formula; theory; remark; migration barrier of the Cu_Rh–V_Rh complex in the [1̄11] direction [eV]; migration barrier of the Cu_Rh–V_Rh complex in the [14̄5] direction [eV]; Em(Cu_i) along [1̄11], interstitial or interstitialcy [eV]
copper impurity diffusion along the Σ7 [1̄11](321) STGB of FCC rhodium; RPBE; the same calculation in r2SCAN missed its lab check; 0.82; 0.82; 1.49